{"formula": "W5TaN6", "sg": "Pm", "case": "-0.8% biaxial strain in the (001) plane", "xc": "PET-OMat-S (machine-learned potential)", "strain energy Es [meV per atom]": 2.286, "direction-averaged in-plane stress σip (positive for tension) [GPa]": -4.449}